bixbyite In2O3 (Ia-3), Be on In's site, charge +1, spin 1, on the In site with 6 O at a mean 2.19 Å, about C1 symmetry, nucleus: In with 6 O at 2.11 to 2.20 Å, 2.17 Å from the atom with the most spin; DD-PBE0 on HSE06 geometries (remark: a lower, rearranged state exists); e²Qq/h of ¹¹⁵In: -155 MHz; N↑ − N↓ in the atom's Voronoi cell: -0.009 electrons
sphalerite (ZnS), Al atom occupying a Zn lattice site adjacent to a Na atom occupying a Zn lattice site (Al<sub>Zn</sub>–Na<sub>Zn</sub>), charge 0, Cs symmetry, atom: the defect's Al, with 4 S as neighbours; DFT-r2SCAN (remark: the defect has a further local mode, which wasn't calculated); largest eigenvalue of the on-site force-constant matrix (all other atoms held fixed): 14.4 eV/Å²; self-force constant along the middle principal axis with the rest of the lattice frozen: 12.3 eV/Å²; smallest eigenvalue of the on-site force-constant matrix with all other atoms held fixed: 11.7 eV/Å²
third transition state in the aqueous cleavage of the Si-Si bond of SiHF-Si on an edge of a ten-atom cage cut from silicon and capped with H, as on a (100) face (a cluster model of silicon) by HF2⁻ with NH4⁺, 3 further explicit waters, etchant at 1 mol/L, its parts already together, associative path; at this point: Si-O forms and H transfer; ωB97M-V/SMD//B3LYP-D4; intrinsic atomic orbital (IAO) charge on the Si center: 1.36 e; net atomic charge of the leaving Si from IAO population analysis: -0.28 e; Wiberg index of the developing Si···O bond: 0.04
clean 4H-SiC(11-20) surface, Si atom (in SiH3; bonded to 3 H, and to C of the surface) of reacted SiH4 (split into SiH3 (on C) and H (on Si)), at a coverage of 0.93/nm²; PBEsol ΔSCF on r2SCAN+rVV10 geometries (remark: its lab check passed, but had no case like this; other products may be lower); Si 2p3/2 binding energy (referenced to the vacuum level of the adsorbate-free surface, calibrated to one measured line): 106.40 eV; Si 2p3/2 relative binding energy (substrate line set to zero): 0.83 eV
the aqueous cleavage of the Si-N bond of Si(NH2)(OH)2-NH2 (a cluster model of silicon nitride) by HO2⁻ (keeping its O-O bond), 3 further explicit waters, etchant at 1 mol/L, associative path; DLPNO-CCSD(T)/CBS//B3LYP-D4 plus ωB97M-V/SMD solvation (remark: this method missed its lab check); complexation free energy at 25 °C (reactant complex minus separated reactants): 12.9 kJ/mol; Gibbs free energy of the first transition state (Si-O bond formation) relative to the separated reactants at 25 °C: 33.8 kJ/mol; ΔG(INT1, adduct) at 25 °C relative to separated reactants: 14.4 kJ/mol; Gibbs free energy of TS2 (2 H transfers) relative to the separated reactants at 25 °C: 33.2 kJ/mol; Gibbs free energy of the second intermediate (adduct) relative to the separated reactants at 25 °C: -1.4 kJ/mol; G(TS3, Si-N breaking) − ΣG(isolated reactants) at 25 °C: 11.0 kJ/mol
aqueous conversion of [MnBr(H2O)5]⁺ (octahedral, sextet) to [MnBr(H2O)6]⁺ (pentagonal bipyramidal, sextet), balancing H2O in the liquid state; LC-ωPBE-D3(BJ)/SMD//B3LYP-D4 with no outer waters (remark: not checked against measurements); standard Gibbs free energy change at 25 °C: 35.9 kJ/mol
Si–O bond cleavage in Si(OSiH<sub>3</sub>)F<sub>2</sub>-OSiH<sub>3</sub> (a cluster model of SiO<sub>2</sub>) by F⁻ in aqueous solution, 2 additional explicit waters, etchant concentration 1 mol/L, associative mechanism, alternative to the lowest-energy path located; DLPNO-CCSD(T)/CBS//B3LYP-D4 plus ωB97M-V/SMD solvation (remark: this method missed its lab check; rough, as a constrained structure stands in for a saddle); Δ‡G at 25 °C (greatest increase from the reactants or any preceding local minimum): 76.9 kJ/mol
WSe<sub>2</sub>, 6 layers, stacked AbA BcB AbA CaC AbA BcB, stacking written from the bottom layer up, anion sites capitalized; rev-vdW-DF2 with spin-orbit coupling (remark: not checked against measurements); layer-resolved CBM weight (layer 5, numbered bottom to top): 20 %; layer-resolved CBM weight (layer 6, numbered bottom to top): 5 %